crystal  symmetry  case  functional  strain energy per atom [meV per atom]  average in-plane stress (tensile positive) [GPa]
ordered Sn0.3Ge0.3Si0.4  Imm2  +3.6% biaxial strain in the (100) plane  GGA-PBE  22.83  3.656